Simulation summary

CaCu5-type YCu5 (-1.5% biaxial strain in the (0001) plane, other dimensions held) was studied in PET-OMat-S (machine-learned potential), where its energy difference ΔE with respect to the unstrained lattice equals 5.261 meV/atom and its mean in-plane stress σ∥ (positive = tensile) equals -3.931 GPa.